Computed values

MnNiTl2O6 [Ibca, no. 73]
functional: r2SCAN+U
energy of the next band above the CBM at the same k-point, relative to the CBM: 0.01 eV
minimum splitting between the top two valence bands near the VBM: 0.02 eV
lowest hole effective mass in any crystal direction: 2.20 m0
highest hole effective mass in any crystal direction: 3.87 m0
depth of the highest opposite-spin valence state below the valence band maximum: 0.00 eV
splitting between the top two valence bands at the VBM: 0.16 eV